Computed values

[PBEsol] Rb2Ga2As2O (space group C2/m, #12): E_f = -0.86 eV per atom
[r²SCAN] Hf4TiCr (space group Amm2, #38): E_f = 0.16 eV per atom
[HSE06] MgCd3STe3 (space group P3m1, #156): E_f = -0.74 eV per atom
[PBEsol] Ru2VO6 (space group Cmmm): E_f = -1.55 eV per atom
[PBEsol] Fe2BiSbO8 (space group Immm, #71): E_f = -1.18 eV per atom
[SCAN] La3SnO2 (space group I4/mmm) (remark: doubtful: it includes the strain energy of another functional's geometry): E_f = -2.47 eV per atom
[mBEEF] Pb2H4O2SSe (space group Pc, #7) (remark: doubtful: it includes the strain energy of another functional's geometry): E_f = -0.29 eV per atom
[r²SCAN] Pb3Cd2Se5 (space group R-3m, #166): E_f = -0.66 eV per atom
[MS-PBEl] NbMoPtNi (space group Pmmm) (remark: doubtful: it includes the strain energy of another functional's geometry): E_f = -0.34 eV per atom
[PET-MAD-S 1.6 (machine-learned potential)] Bi2Te3-type In2Te3 (space group R-3m) (remark: doubtful: it includes the strain energy of another functional's geometry): E_f = -0.39 eV per atom [measured: In2Te3 (F-43m): formation enthalpy = -47.4 kcal/mol, or -0.411 eV/atom (298 K, combustion calorimetry)]
[LDA] ZrAl6 (space group Fm-3m, #225): E_f = -0.21 eV per atom
[HSE06] Co3Ag2Cu2 (space group C2/m, #12) (remark: doubtful): E_f = 0.05 eV per atom
[SevenNet-0 (machine-learned potential)] CuBiTe2 (space group I-42d, #122): E_f = -0.15 eV per atom [measured: CuBiTe2 (phase not stated): formation enthalpy = -61.3 kJ/mol (298 K, EMF)]
[r2SCAN+D3(BJ)-ATM] Sc5SeP4 (space group R-3m, #166): E_f = -1.82 eV per atom
[PET-OMat-S (machine-learned potential)] Ca3In2As4 (space group C2/m, #12): E_f = -0.73 eV per atom
[PET-OMat-S (machine-learned potential)] In5AlN4Sb2 (space group Pmm2, #25): E_f = 0.09 eV per atom